First-principles data

According to DFT (PBEsol), Ge3Sn2Si3 (Cm) has a heat of formation of 0.1 eV/atom.
At the PBE0@PBE level, the (10-11) surface of lonsdaleite (C) (P63/mmc) (4.8 Å film, hydrogen-capped) shows an ionization energy of 4.9 eV.
According to DFT (PBEsol), the (110) facet of cesium palladium fluoride (Cs2PdF6) (#225) (12.6 Å slab) has an avg. NN distance r_NN of 2.175 angstrom, a slab thickness d between the centres of the outermost atoms of 11.99 angstrom and a minimum atomic pair distance r_min of 1.912 angstrom.
According to r2SCAN+D3(BJ), In4GaAs4Sb (Cm) has a calculated E_LUMO − E_HOMO of 0.042 eV.
According to DFT (r2SCAN), Ta3Hf2MnSb2 (Pm) has a net magnetic moment μ of 0.2 μ_B/atom.
When AlN (P63mc) is measured, the ionisation energy is 9.5 eV (air-exposed epitaxial film, unchanged after sputter and anneal, synchrotron ARUPS). According to DFT (PBEsol), aluminium nitride (10-10) (10.8 Å slab) has an ionization energy of 5.7 eV.
At the DFT (PBE) level, ordered NbAs1.5P0.5 (100) (#12) (9.2 Å slab) shows a γ_surf of 0.9 J/m2.
At the DFT (r2SCAN) level, ordered Mg0.2Zn0.8O (#166) shows a length of lattice vector a of 3.015 angstrom and a cell parameter along the c axis of 36.88 angstrom.
At the DFT (PBE) level, Ni substituting for Fe in MnFe2Co (P2/m) (6.25% Ni) shows a DOS within ~0.4 eV of E_F of 1.215 states/eV per atom, a spin polarization P close to the Fermi level of 15.96 %, a net μ_spin per cell of 64.05 μB and a highest spin magnetic moment among all atomic sites of 2.441 μB.
At the LAK level, a Pb dopant on an Al site (site 2 of 4) in ordered AlAs0.875Sb0.125 (#5) (1/16 substitution) shows a net μ_spin per cell of 1 μB and a highest spin magnetic moment among all atomic sites of 0.126 μB.
According to DFT (PBE), CdBiO2Br (010) (#11) (6.3 Å slab) has an electron affinity (EA) of 2.9 eV.
At the DFT (r2SCAN) level, O substituting for F in AgHF2 (R-3m) (1 in 16) shows a net μ_spin per cell of 1 μB and a highest spin magnetic moment among all atomic sites of 0.181 μB.
At the DFT (r2SCAN) level, D019 Zr3Al (0001) (7.5 Å slab) shows an electron work function of 3.9 eV.
At the MACE-MPA-0 (machine-learned potential) level, intermetallic Fe4Ni (110) (#87) (13.3 Å slab) shows a γ_surf of 2.7 J/m2.
At the rVV10 level, neutral Cr on the W site in tungsten chromium silicide (WCr2Si6) (#21) (periodic cell with 36 atoms) shows a calculated E_LUMO − E_HOMO of 0.199 eV.
At the DFT (r2SCAN) level, intermetallic Al3Zn (#194) shows a calculated band gap of 0.0 eV.